DFT results

[r²SCAN+rVV10] sulvanite Cu3NbS4 [P-43m]: ρ = 4.25 g/cc, formation energy ΔEcp relative to the most competing phases = -28 meV per atom, cohesion energy = 4.62 eV atom⁻¹
[r²SCAN+rVV10] Tl4InAs3 [P1], no spin: ρ = 8.54 g/cc, cohesion energy = 2.70 eV atom⁻¹, DOS(EF) = 0.038 per eV per atom
[r²SCAN] V3MgO6 [R3]: ρ = 4.60 g/cc, formation energy ΔEcp relative to the most competing phases = 19 meV per atom, cohesion energy = 6.00 eV atom⁻¹, DOS(EF) = 0.61 per eV per atom
[PBE] Sc2YLaO6 [P21/m]: ρ = 5.27 g/cc, cohesion energy = 7.05 eV atom⁻¹
[r²SCAN] Hg2SiTe4 [I-4]: ρ = 6.75 g/cc, formation energy ΔEcp relative to the most competing phases = -8 meV per atom, cohesion energy = 2.26 eV atom⁻¹
[PBE] Na3ICl2 [Cmcm]: ρ = 2.26 g/cc, formation energy ΔEcp relative to the most competing phases = 50 meV per atom, cohesion energy = 2.84 eV atom⁻¹
[r²SCAN] ZnHgCa [P-6m2]: ρ = 7.31 g/cc, DOS(EF) = 0.482 per eV per atom
[r²SCAN+rVV10] RbAsF6 [R-3]: ρ = 3.98 g/cc, formation energy ΔEcp relative to the most competing phases = -273 meV per atom, cohesion energy = 3.85 eV atom⁻¹
[r²SCAN+rVV10] CsTl3Te4 [P4/mcc], no spin: ρ = 7.27 g/cc, cohesion energy = 2.71 eV atom⁻¹
[PBE] NaEu3O2F3 [R3m]: ρ = 6.37 g/cc, formation energy ΔEcp relative to the most competing phases = 100 meV per atom, cohesion energy = 4.84 eV atom⁻¹
[r²SCAN+rVV10] Tl2Ba2O3 [R-3m]: ρ = 7.92 g/cc, cohesion energy = 4.44 eV atom⁻¹
[r²SCAN] Zn2CuTi [Fm-3m]: ρ = 7.37 g/cc, formation energy ΔEcp relative to the most competing phases = 87 meV per atom, cohesion energy = 3.02 eV atom⁻¹, DOS(EF) = 0.51 per eV per atom
[r²SCAN+D4] Bi5Al3Br12 [R32]: ρ = 4.63 g/cc
[r²SCAN+rVV10] Tl8Rb6O6Te [R-3]: ρ = 6.14 g/cc, formation energy ΔEcp relative to the most competing phases = 182 meV per atom, cohesion energy = 2.89 eV atom⁻¹
[r²SCAN+U] BaFe2O4 [Imm2]: ρ = 4.69 g/cc [experimental value: BaFe2O4 (hexagonal, P63/mmc): density 4.78 g/cm³ (298 K, X-ray)]
[r²SCAN] YOsB2 [Pnma], no spin: ρ = 10.03 g/cc, cohesion energy = 6.78 eV atom⁻¹, DOS(EF) = 0.36 per eV per atom